Compound	System	Theory	Remark	Result
the aqueous cleavage of the Si-H bond of Si-H on the dimer of a nine-atom cage cut from Si(100) and capped with H (a cluster model of silicon) by NH2O⁻	3 further explicit waters, etchant at 1 mol/L, a second alternative to the lowest path found, associative path	PBE0-D3(BJ)/SMD//B3LYP-D4	this method missed its lab check; rough, as a constrained structure stands in for a saddle	maximum Gibbs energy rise from the reactants or any minimum to a later transition state at 25 °C 81.6 kJ/mol
Zn(OH)(H$_{2}$O)$_{2}$-TeH + Br$_{2}$ reaction in water (Zn–Te bond oxidation, cluster model of ZnTe)	microsolvated by 3 additional H2O, c(etchant) = 1 mol/L, oxidation in multiple steps	ωB97M-V/SMD//B3LYP-D4	this method missed its lab check; the metal has fewer neighbors than in many solids, so may react far more easily than its film; the metal may hold too few waters; ωB97M-V's barriers on metals are below measured ones	maximum Gibbs energy rise from the reactants or any minimum to a later transition state at 25 °C 15.1 kJ/mol; decadic logarithm of the Eyring–Polanyi rate per bond in s⁻¹ at 25 °C with etchant at 1 mol dm⁻³ 10.1